## RbInF2Cl2 in P4/mmm
mBJ results
median ħω of optical transitions: 13.04 eV

## MgSn$_{2}$S$_{2}$Se in I4/mmm, on the lattice of MgPb2S2Se
DFT-r2SCAN results
median ħω of optical transitions: 3.240 eV

## YSeCl in F$\bar{4}$3m
G0W0+BSE results
median ħω of optical transitions: 5.700 eV

## SrMg$_{2}$Sb$_{2}$ in I4/mmm, on the lattice of SrMg2Bi2
DFT-PBEsol results
median ħω of optical transitions: 2.721 eV

## Na$_{2}$OsZnC$_{6}$N$_{6}$ in Fm$\bar{3}$m
DFT-PBEsol results
median ħω of optical transitions: 7.340 eV
hole effective mass m$_{h}$* harmonically averaged over directions: 1.552 m₀

## 3R-AgGaO$_{2}$
DFT-r2SCAN results
median ħω of optical transitions: 5.461 eV

## K$_{2}$Cs$_{2}$SSe in P4mm
MS2 results
median ħω of optical transitions: 5.670 eV

## Sc$_{3}$Rb$_{2}$CuO$_{6}$ in C2/m
DFT-HSE06 results
median ħω of optical transitions: 9.908 eV

## BeO in P42/mnm
evGW0@r2SCAN results
median ħω of optical transitions: 17.87 eV

## Sn$_{6}$SiO$_{8}$ in F$\bar{4}$3m
HSE06+BSE results
median ħω of optical transitions: 5.005 eV

## cubic double perovskite Sr$_{2}$AlNbO$_{6}$
DFT-PBEsol results
median ħω of optical transitions: 8.290 eV

## YAuO2 in R-3m
DFT-r2SCAN results
remark: doubtful: two programs disagree under PBEsol
median ħω of optical transitions: 6.663 eV

## K$_{2}$OsZnC$_{6}$N$_{6}$ in Fm$\bar{3}$m
DFT-r2SCAN results
median ħω of optical transitions: 8.099 eV

## delafossite YCuO2 in R-3m
DFT-PBEsol results
median ħω of optical transitions: 6.112 eV

## CuAlO$_{2}$ in R$\bar{3}$m
WC results
median ħω of optical transitions: 6.463 eV

## LiRbHgTe in F$\bar{4}$3m
HSE06+BSE results
median ħω of optical transitions: 2.656 eV

## NaAuF$_{2}$ in P6$_{3}$/mmc
DFT-PBEsol results
median ħω of optical transitions: 3.899 eV

## LiO in P42/mnm
MS2 results
median ħω of optical transitions: 9.059 eV

## NaCuAl$_{2}$O$_{4}$ in R$\bar{3}$m, 2 + 2 superlattice
DFT-r2SCAN results
median ħω of optical transitions: 10.83 eV

## Rb$_{2}$NaScCl$_{6}$ in Fm$\bar{3}$m, on the lattice of Rb2NaAlCl6
DFT-HSE06 results
remark: doubtful: two programs disagree under PBEsol
median ħω of optical transitions: 11.38 eV

## BiNbO$_{4}$ in C2
DFT-r2SCAN results
median ħω of optical transitions: 6.465 eV

## CsKMgSe$_{2}$ in I$\bar{4}$m2
HSE06+BSE results
median ħω of optical transitions: 4.644 eV

## Mg$_{5}$ZnO$_{6}$ in P$\bar{6}$m2
DFT-PBEsol results
median ħω of optical transitions: 9.535 eV

## SnSe$_{2}$ in Fd$\bar{3}$m
DFT (LDA) results
median ħω of optical transitions: 3.831 eV
density of states within about 0.4 eV of the Fermi energy: 0.339 states/eV per atom

## Ba$_{2}$AuInO$_{4}$ in P4/mmm
rMGGAC results
median ħω of optical transitions: 7.311 eV

## Sr2MgSe3 in Immm, on the lattice of Ca2MgSe3
LAK results
median ħω of optical transitions: 6.995 eV

## KYS2 in P-3m1
M11-L results
median ħω of optical transitions: 6.038 eV

## Ge$_{6}$SiO$_{8}$ in F$\bar{4}$3m
MS1 results
median ħω of optical transitions: 6.688 eV

## CaAg$_{2}$Se$_{2}$ in I4/mmm, on the lattice of SrAg2Se2
HSE06+BSE results
median ħω of optical transitions: 3.393 eV